First-principles data

Co2Ta5B12 (#71); DFT (r2SCAN); calculated bandgap energy 0.0 eV
Au2CuKS2 (#13); DFT (r2SCAN); total magnetic moment per atom 0.0 μB per atom